Calculated properties

According to r2SCAN+rVV10, Ru substituting for Co at the coincidence interface of Si-terminated CoSi2(111) with two sheets of graphene (one solute atom per 1.10 nm², matched at 3:7 surface cells, rotated by 10.9°, graphene strained by 0.1% and 0.1%) (remark: not checked against measurements; an idealized interface, with no sites tried inside the graphene) has a substitutional-solute segregation energy to the CoSi2 fracture surface from bulk CoSi2 (negative for favorable segregation) of -0.49 eV. At the DFT-r2SCAN level, Ru substituting for Co at the coincidence interface of Si-terminated CoSi2(111) with Ru(0001) (1 solute per 0.86 nm², 7:13 surface unit cell match, twist angle 5.2°, Ru strain 2% and 2%) (remark: not checked against measurements; an idealized interface, with no sites tried inside the Ru; the conductor would break within itself first) shows a free surface segregation energy, substitutional bulk CoSi2 reference, solute at the Ru fracture surface, negative for binding of 2.07 eV.